First-principles data

With ωB97X-D3(BJ), we obtain for gaseous Zr(NCO)(NMe2)3⁻ (doublet, anion of: tris(dimethylamido)(isocyanato)zirconium) a shortest Zr-N distance (center to ligand) of 2.104 Å, a longest Zr-N distance (center to ligand) of 2.194 Å, a smallest N-Zr-N angle of 98 degrees and a largest N-Zr-N angle of 126 degrees.